We ran r2SCAN with independent particles and HSE06's gap on LiLaB2O5 (C2221) (gap: HSE06, wavelength: 589, thickness: 500) and found that its high-frequency dielectric constant ε_∞ in the independent-particle approximation is 2.95.